Simulation summary

We ran LAK with a full core hole on r²SCAN geometries on an O atom (of a hydroxyl; neighbours Zn at 1.97 Å (which has 4 O), Zn at 2.17 Å (4 O), In at 2.20 Å (5 O); H at 0.970 Å; 0.97 Å from the defect) at interstitial H (charge +1; as a hydroxyl; nearest metals Zn at 2.4 Å, In at 2.6 Å, Zn at 2.6 Å, Zn at 2.8 Å and In at 2.9 Å) in underdense amorphous InGaZnO4 of density 5.24 g/cm³ (remark: such values missed their lab check; a learned potential made the glass) and found that its chemical shift of the O K absorption edge onset vs. the same atom with the defect absent is 2.34 eV and its ΔE_centroid (O K-edge XAS, relative to the same atom without the defect) is 0.56 eV.